r2SCAN gives C at a vacancy trap on the Al sublattice of cubic AlOs (space group Pm-3m) (C coordination: 4 Os + 1 Al) a nearest C–Os separation of 2.04 Å, a nearest C–Al separation of 2.08 Å and a distance from C to the nearest ideal Al lattice site (vacant) of 1.20 Å.